Computed values

SiClF₂(ads) on the mixed Ni–Si termination of NiSi(010) (unit cell edges b < a < c) | rev-vdW-DF2 | shortest bond from adsorbate Si to surface Si 2.34 Å | shortest bond from adsorbate Cl to surface Ni 2.57 Å | F-Si bond length within the adsorbate 1.60 Å | Si-Cl bond length within the adsorbate 2.11 Å
SiCH₃ adsorbed on the Si-terminated C54 TiSi₂(111) surface | rev-vdW-DF2 | shortest bond from adsorbate Si to surface Si 2.37 Å | shortest bond from adsorbate Si to surface Ti 2.60 Å | C-H bond length within the adsorbate 1.10 Å | C-Si bond length within the adsorbate 1.89 Å